formula & case & functional & remark & result \\
\hline
a free-standing (01-12) film of 8 cation layers cut from α (corundum, R-3c) Al2O3 & indexed on a 4.8 × 4.8 × 13.0 Å cell, with 3 H2O taken up on each face per 24 Å² cell & one-shot HSE06 on r2SCAN+rVV10 orbitals and geometries & not checked against measurements; some molecules are loosely bound and turn easily; sensitive to the arrangement of H; the k-mesh can miss a band edge & electron affinity (from the bulk band edge, mean of both faces) -1.04 eV \\
a free-standing (010) film of 8 cation layers cut from polar orthorhombic (Pca21) HfO2 & polar axis c, with 2 × (O replaced by 2 F) on each face per 26 Å² cell & one-shot HSE06 on r2SCAN+rVV10 orbitals and geometries & not checked against measurements; the k-mesh can miss a band edge & electron affinity (from the bulk band edge, mean of both faces) 2.23 eV \\
a free-standing (100) film of 6 cation layers cut from antipolar orthorhombic (Pbca) ZrO2 & indexed on a 10.1 × 5.3 × 5.1 Å cell, with 2 HCl taken up on each face per 27 Å² cell & HSE06 on r2SCAN+rVV10 geometries & not checked against measurements; sensitive to the arrangement of H; the k-mesh can miss a band edge & electron affinity (from the bulk band edge, mean of both faces) 4.17 eV \\
unsupported (011) nanosheet comprising 8 cationic layers of orthorhombic Pca21-Hf₀.₅Zr₀.₅O₂ & polar along c, Hf and Zr ordered in alternate layers, positive face with 4 adsorbed H₂O minus 1 H⁺, negative face with 4 adsorbed H₂O plus 1 H⁺, all per 37 Å² & one-shot HSE06 on r2SCAN+rVV10 orbitals and geometries & not checked against measurements; some molecules are loosely bound and turn easily; sensitive to the arrangement of H; the k-mesh can miss a band edge & electron affinity (from the bulk band edge, polarization's positive face) 2.06 eV; electron affinity (from the bulk band edge, polarization's negative face) 0.80 eV \\
6-cation-layer brookite TiO₂(100) slab in vacuum & Miller indices refer to a 9.2 × 5.4 × 5.1 Å cell, 1 O per 28 Å² cell on each surface replaced by 2 F each & HSE06 on r2SCAN+rVV10 geometries & not checked against measurements; the k-mesh can miss a band edge & electron affinity (from the bulk band edge, mean of both faces) 5.66 eV \\
free-standing (11-20) film of 4 cation layers cut from hexagonal (P-3m1) La2O3 & 3.9 x 3.9 x 6.1 Å reference cell for hkl, uncovered surfaces & HSE06 on r2SCAN+rVV10 geometries & not checked against measurements; the k-mesh can miss a band edge & electron affinity (from the bulk band edge, mean of both faces) -0.47 eV \\
a free-standing (110) film of 5 cation layers cut from zinc blende (F-43m) AlN & indexed on a 4.4 × 4.4 × 4.4 Å cell, bare & one-shot HSE06 on r2SCAN+rVV10 orbitals and geometries & not checked against measurements; the k-mesh can miss a band edge & electron affinity (from the bulk band edge, mean of both faces) 2.69 eV \\